First-principles data

## Pt7Cu (space group Fm-3m), In substituting for Cu, 1 in 4
PBEsol results
remark: doubtful
substitution energy: -1.09 eV

## GaAl4BN6 (space group P3), carbon on the nitrogen site (site 1 of 4), 1 in 18
HSE06 results
remark: doubtful: it includes the strain energy of another functional's geometry
substitution energy: 5.11 eV